Calculated properties

Co (space group Fm-3m, No. 225), self-supporting film (orientation (111), thickness 1.8 nm), 9 atomic layers | PBEsol (remark: a lower magnetic state may have been missed) | largest atomic magnetic moment: 1.70 μB | lowest atomic magnetic moment (negative if opposed to the largest): 1.60 μB | net sum of the atomic magnetic moments (per 9-atom cell): 14.70 μB